I migration by the interstitial mechanism in TiAlN2 (I41/amd) (at rest I takes a site of N and pushes that atom out) was studied in RPBE on rescaled r²SCAN geometries (remark: not checked against measurements; the small cell strains the interstitial, raising its energy; the small cell strains the saddle, raising its energy; a lower path may have been missed; reaching this path from the most stable site may cost more), where its activation barrier for 3D migration neglecting zero-point vibrational energy equals 3.80 eV and its migration energy Em for three-dimensional diffusion including r2SCAN ZPE equals 3.79 eV.